Simulation summary

perovskite BaTiO3 with 1 Cd for Ba in 8 formula units (stress-free, space group Cm) was studied in r2SCAN+rVV10 (remark: not checked against measurements; functionals give different space groups), where its largest oxygen shift from the ideal position equals 0.11 Å. the anatase polymorph of TiO2 with 1 Be and 2 Sb incorporated substitutionally at Ti sites for every 16 formula units (most favorable arrangement found, P1 symmetry, no external stress) was studied in r2SCAN+rVV10 (remark: not checked against measurements), where its largest oxygen shift from the ideal position equals 0.32 Å. Within r2SCAN+rVV10, a (110) superlattice of perovskite BaTiO3 and BaSnO3 (3 and 1 cation planes in turn, stress-free, space group Pmm2) (remark: not checked against measurements) is found to have a largest oxygen shift from the ideal position of 0.07 Å.